DFT results

| crystal | system | theory | remark | integrated s spin density within the atom's PAW sphere [electrons] | atomic p spin population (PAW sphere) [electrons] | spin-up minus spin-down d occupation in the atom's PAW sphere [electrons] |
|---|---|---|---|---|---|---|
| amorphous InGaZnO4 (cooled at 270 K/ps) | In atom (neighbours O at 2.06, 2.08, 2.14, 2.19 and 2.23 Å; nearest metal Zn at 3.06 Å; 5.03 Å from the defect) at interstitial H (charge 0; as H on metal; nearest metals Zn at 1.7 Å, Zn at 1.7 Å, Zn at 2.6 Å, Zn at 2.7 Å and Zn at 3.0 Å) | LAK on r2SCAN geometries | a learned potential made the glass; this form is never the stable one in HSE06 | -0.001 | 0.000 | 0.001 |